First-principles data

| Compound | Symmetry | Case | Method | Remark | Result |
|---|---|---|---|---|---|
| hydroxylated monoclinic HfO2(-111), with 2.3 terminal OH, 2.3 bridging OH and 2.3 H2O per nm² | - | O atom (bonded to Ru, and to Hf of the surface) of intact adsorbed RuO4, coverage 0.76 per nm² | r2SCAN on r2SCAN+rVV10 geometries | a bond of the surface opens | ground-state Bader charge of O -0.83 e |
| [Sn(HSO₄)(H₂O)₄]+ (solvent: water) | - | roughly square pyramidal, singlet, ligand bound by 1 sulfuryl O, protonated at sulfuryl O; ligand, in any protonation state: sulfate | B3LYP-D4/C-PCM with 12 explicit outer waters | - | mean interatomic distance from Sn to the ligand's sulfuryl O 2.659 angstrom; mean Sn–O(H2O) bond length 2.429 angstrom; number of H-bonds donated to outer-shell waters 7; number of HOH···solute hydrogen bonds from the outer waters 3 |
| rock-salt MgO with 2 Hf for Mg and 2 Mg vacancies in 16 formula units | - | lowest arrangement found, stress-free, space group C2/m, pseudocubic axes a ≤ b ≤ c | r2SCAN+rVV10 | this method missed its lab check | a-axis soft-mode frequency 368 cm^-1; b-axis soft-mode frequency 241 cm^-1; soft-mode frequency along the c axis 241 cm^-1; soft-mode fraction of the ionic dielectric constant along a 0.12; b-axis soft-mode contribution normalized to the b-axis ionic dielectric constant 0.21; fractional soft-mode contribution to ε_ion along c 0.21 |
| low quartz (SiO₂) | - | potassium–hafnium defect pair (Kᵢ–Hf_Si), lowest-energy structure taken separately for each charge | DFT-r2SCAN | depends on the cell's size; not checked against measurements | min eig(P_ij), elastic dipole tensor, q = +1, E_F − E_VBM = 0 (positive for expansion) 4.7 eV; middle eigenvalue of the elastic dipole tensor, charge state +1, E_F at the valence band maximum (positive for lattice expansion) 11.0 eV; maximum eigenvalue of the elastic dipole tensor P_ij for q = +1 and E_F = E_VBM (positive = expansive) 20.2 eV |
| bixbyite In2O3 | Ia-3 | Os on In's site, charge +3, spin 1, on the In site with 6 O at a mean 2.19 Å, about C2 symmetry, nucleus: In with 6 O at 2.10 to 2.34 Å, 3.41 Å from the atom with the most spin, mean of 2 alike | DFT-HSE06 | - | indium-115 quadrupole coupling constant eQV_zz/h 187 MHz; nuclear quadrupole coupling asymmetry η 0.63; spin density integrated over the atom's Voronoi cell 0.009 electrons; PAW-sphere s spin population of the atom 0.004 electrons; N_p↑ − N_p↓ in the atom's PAW sphere 0.005 electrons; d-orbital spin population in the atom's PAW sphere 0.002 electrons |
| Ti₂N | P4₂/mnm | helium trapped by the nitrogen vacancy, He adjacent to 4 Ti | PBEsol on rescaled r2SCAN geometries | not checked against measurements | ZPE-uncorrected E_bind(He_i–vacancy) with attraction taken as positive 0.39 eV; trapping energy of interstitial helium at the vacancy (positive if trapping is favourable, including r2SCAN zero-point energy) 0.37 eV |
| reaction Ru(PhEt)(chd)* → Ru(chd)* + PhEt* on Ru(0001) precovered with 7.5 O per nm² | - | 1.59 nm² cell, PhEt: ethylbenzene, chd: 1,3-cyclohexadiene | optB88-vdW//rev-vdW-DF2 | the same calculation in rev-vdW-DF2 missed its lab check on clean surfaces' barriers; any barrier to entering the layer is left out | E_TS relative to the gas-phase reactant -0.28 eV |
| an O vacancy near the interface of GeO2 on Ge(001) | - | 0.9 Å into the amorphous GeO2 from interface 2, at a site bonded to 2 Ge | TASK | one site in one model; a metastable level in HSE06; the same calculation in HSE06 missed its lab check | Fermi energy relative to the Ge VBM at which charge states -1 and -2 are equally stable 0.58 eV |
| the reaction CC(O)O* → CO2* + C* on Ir(100) | - | - | RPBE//rev-vdW-DF2 | not checked against measurements | energy of reaction with all species adsorbed separately -0.15 eV |
| α-Al₂O₃ | - | nitrogen–gallium defect pair (NO–GaAl), charge +2, spin 1/2, about C1 symmetry, nucleus: O with 3 Al at 1.87 to 2.06 Å and 1 Ga at 2.01 Å, 2.54 Å from the atom with the most spin | DFT-HSE06 | - | ¹⁷O isotropic hyperfine coupling constant -7.11 MHz; anisotropic part b of the ¹⁷O hyperfine interaction (A∥ = a_iso + 2b) -8.61 MHz; ¹⁷O quadrupole coupling constant 2.29 MHz; nuclear quadrupole coupling asymmetry η 0.76; spin density integrated over the atom's Voronoi cell 0.049 electrons; PAW-sphere s spin population of the atom 0.001 electrons |
| reaction of the HF₂⁻ anion with SnF₃–OSn(OH)₃ (model compound for SnO₂) that cleaves the Sn–O linkage in water | - | 1 M etchant, 3 more waters treated explicitly, bond from the metal to the incoming group forms first | r2SCAN-D4/SMD//B3LYP-D4 | this method missed its lab check; the change with temperature is unreliable; the metal has fewer neighbors than in many solids, so may react far more easily than its film; the metal may hold too few waters; ωB97M-V's barriers on metals are below measured ones; forms with a further bridge, which can be much lower, were left out | base-10 logarithm of the per-bond Eyring rate in s⁻¹ at 80 °C and an etchant concentration of 1 mol L⁻¹ 1.0 |
| SiC | F4̄3m | substitutional P on the Si site at the Si core of a Lomer dislocation, Burgers vector 1/2⟨110⟩, line along ⟨110⟩, glide plane (001), core structure: 5/7 ring, one defect per 12.3 Å of line | dielectric-dependent r2SCAN hybrid on r2SCAN geometries | the same calculation in r2SCAN missed its lab check in Si; the crystal between the cell's cores is strongly sheared | binding energy to the dislocation in charge state +1 (positive = attractive) 0.85 eV |